r2SCAN gives a Zn atom (with a share of the trapped electrons; neighbours O at 1.97, 2.00 and 2.10 Å; nearest metal In at 2.54 Å; 1.42 Å from the defect) at an O vacancy (charge 0; the missing O was bonded to 2 In, 1 Ga and 1 Zn; nearest metals Zn at 1.4 Å, In at 1.8 Å, In at 2.3 Å, Ga at 2.7 Å and Ga at 3.8 Å) in amorphous 2:3:1 indium-gallium-zinc oxide (remark: a learned potential made the glass) a defect-induced increase in the s-electron population of the atom's sphere of 0.08.
r2SCAN gives a Ga atom (with a share of the trapped electrons; neighbours O at 1.87, 1.91 and 1.93 Å; nearest metal In at 2.93 Å; 1.49 Å from the defect) at an O vacancy (charge 0; the missing O was bonded to 1 In and 2 Ga; nearest metals Ga at 1.5 Å, In at 2.1 Å, Ga at 2.1 Å, In at 3.0 Å and In at 3.5 Å) in amorphous indium-gallium oxide (2:1 In:Ga) (remark: a learned potential made the glass) a defect-induced increase in the s-electron population of the atom's sphere of 0.10.